Simulation summary

| compound | system | theory | remark | calculated Eg [eV] |
|---|---|---|---|---|
| TiO2/HfO2 superlattice (rutile phase, (001) stacking) | 1 and 1 cation planes in turn, stress-free, space group Cmm2 | DD-PBE0 on r2SCAN+rVV10 geometries | not checked against measurements | 4.2 |